Calculated properties

At the r2SCAN level, Cd₄ZnSe₅ [I4̄, #82] shows a V/N of 28 Å3/atom.